Computed values

Compound & System & Functional & Remark & Result \\
\hline
a-HfO$_{2}$/a-In$_{2}$O$_{3}$ stack & Hf atom (bonded to 5 O at 1.95 to 2.18 Å; 3.2 Å into the amorphous HfO2 from the interface) in a stack & HSE06 ΔSCF & atoms' shifts narrowly missed their lab check; one small model of the interface; the frozen core made Hf's shifts 21% too large in test molecules & core-level Hf 4f binding-energy shift (relative to the mean line inside the amorphous HfO2) 0.27 eV \\
non-crystalline InGaZnO$_{4}$ formed by cooling at 3 kelvin per picosecond & 96 O atoms, defect-free, quenched sample 5 & DFT-r2SCAN & not checked against measurements; a learned potential made the glass & mean initial-state O 1s binding-energy shift (of the 3 bonded to 1 In and 3 Zn, relative to the mean of all) -0.09 eV \\
SiMe3Cl adsorbed on hydroxylated monoclinic HfO2(-111), with 2.3 terminal OH and 2.3 bridging OH per nm² & coverage 0.76 per nm², intact & r²SCAN+rVV10 & not checked against measurements; at best metastable, as a reacted form is lower in r2SCAN+rVV10 & adsorption energy (negative if bound) -0.85 eV \\
Ta-doped InGaZnO$_{4}$ (R3m, 11.1% of In sites substituted, 1.4×10²¹ cm⁻³) & crystal with Ga and Zn in separate layers, periodic array of neutral dopants, at the undoped r2SCAN lattice, no spin-orbit coupling & HSE06 on r²SCAN geometries & this method missed its lab check & Fermi level above the valence band edge 4.582 eV; rise of the absorption edge 1.594 eV \\
reaction Ru(chd)(CO)3* → Ru(chd)(CO)2* + CO* on Ru(10-15) & chd: 1,3-cyclohexadiene & harmonic transition-state theory on RPBE//rev-vdW-DF2 & it probably has a faster way to split & log10 of the forward rate constant in s⁻¹ (200 °C) 12.6; log10 of the forward rate constant in s⁻¹ (300 °C) 12.7; log10 of the forward rate constant in s⁻¹ (400 °C) 12.8; log10 of the backward rate constant in s⁻¹ (300 °C, per site at unit coverages) -2.1; log10 of the reaction probability per collision from the gas (300 °C) 0.0 \\
thermal ALD of Mo on Mo(110) from MoCp(CO)2(NO), then O2, then NH3 & doses: 10 Pa for 2 s then 100 Pa for 10 s then 100 Pa for 10 s, with 5 s purges & a mean-field microkinetic model on rev-vdW-DF2 (worse than guessing on published processes) & this model missed its lab check; the model has no sink for the precursor's carbon, so any that stays limits growth; saturation is unsure, as dense layers rebuild the surface; no growth of Mo, with solid MoO2 favoured; that may be false, as this functional puts deposition too far uphill & net Mo growth per cycle (100 °C) 0.00 atoms/nm²; net Mo growth per cycle (200 °C) 0.00 atoms/nm²; net Mo growth per cycle (300 °C) 0.00 atoms/nm² \\
wurtzite ZnO with Mg on 50% of the cation sites & (0001) film at +2% biaxial strain, one quasi-random Zn24Mg24O48 cell & r²SCAN+rVV10 & - & volume per cation site 23.72 Å³; c/a ratio 1.508; mean internal parameter u 0.3987; mean in-plane stress (positive if tensile) 3.4 GPa \\
bare Si(100), with buckled dimers (p(2×2)) & O atom (in CO; bonded to C) of reacted Mo(CO)6 (split into C5MoO5 (on Si) and CO (on Si)), coverage 0.85 per nm² & r²SCAN on r²SCAN+rVV10 geometries & other products may be lower; less sure, as electrons probably drifted into a level that the hole pulls down & Bader charge of O (with the core hole, counting its charge) -0.69 e; adsorbate's gain of Bader electrons with the core hole (which overstates the charge transfer) 0.78 \\
diamond (carbon) & Ir substitutional (Ir$_{C}$), charge +1, no free-carrier scattering, 1e20 defects/cm³ & PBEsol (partly with r²SCAN force constants) + T-matrix and Boltzmann transport & the same calculation in r2SCAN missed its lab check on dopants that give free carriers; from a small supercell, whose images affect the defect strongly & lattice thermal conductivity at 300 K (free paths limited by boundaries to 20 nm) 65.0 W/(m K); lattice thermal conductivity at 300 K (free paths limited by boundaries to 100 nm) 180 W/(m K); lattice thermal conductivity at 300 K (free paths limited by boundaries to 1000 nm) 342 W/(m K) \\
amorphous Al2O3 with 7.2 OH per nm² & reaction PCl3 → PCl2* + Cl*, 1.11 nm² cell, gas at 10 Pa & transition-state theory on r²SCAN+rVV10 & this method missed its lab check on sticking probabilities; a lower path may exist; includes a surface proton's move; one patch of a glass that a learned potential made; the slab has a lower form; with estimated vibrations & log10 of the prefactor of the reaction from the adsorbed state in s⁻¹ (250 °C) 12.0; log10 of the rate constant of the reaction from the adsorbed state in s⁻¹ (250 °C) 1.2 \\
vacant oxygen site near the boundary between amorphous Al$_{2}$O$_{3}$ and the ($\bar{2}$01) face of β-phase Ga$_{2}$O$_{3}$ & 1.4 Å into the amorphous Al2O3 from interface 1, total charge 0, reaction: the O vacancy + H2 → 2 H on its cations & RPBE & one path at one site in one model; not checked against measurements & energy of the final state relative to the neutral site alone and H2 in the gas 0.40 eV \\
non-crystalline SiO$_{2}$ with 4.1 surface OH groups per square nanometer & reaction [C2H5O]* + MoF6 → F* + [C2H5O]MoF5 at a full inhibitor layer of ethanol (bound by EtOH + OH* → C2H5O* + H2O; 3.4 per nm²), less one molecule per cell,, 1.45 nm² cell & r²SCAN+rVV10 & not checked against measurements; one patch of a glass that a learned potential made; the slab has a lower form & transition-state energy (relative to the separated reactants) 0.69 eV; activation barrier (from the adsorbed state) 1.05 eV; reaction energy (from the separated reactants to the adsorbed products) -0.96 eV; reaction energy (from the separated reactants to the separated products) -0.51 eV \\